According to DFT-PBEsol, Pd5AgS (palladium silver sulfide) [P4/mmm, No. 123] (cell parameters taken from Pd5AgSe) (remark: doubtful) has a DOS near E_F (about ±0.2 eV) of 0.566 states/eV per atom. At the rev-vdW-DF2 level, Zr2ZnN [Cmcm] shows a DOS near E_F (about ±0.2 eV) of 0.502 states/eV per atom.